Simulation summary

According to PBE+D3(BJ), an isolated sheet of Pt4SnSe10 (space group C2/m) (1L) has a cleavage energy of 0.5 J/m².